{"compound": "BaY2BeO5", "space_group": "I4/mcm", "method": "DFT (r2SCAN)", "calculated energy band gap [eV]": 4.37}
{"compound": "Bi2 O4 S1 Th1(0001)", "space_group": "R-3m, rhombohedral", "system": "against: water", "method": "r2SCAN+rVV10", "ionisation potential (IP) with the slab's exchange-correlation functional [eV]": 6.67, "E_vac − E_CBM with the slab's XC functional [eV]": 4.04}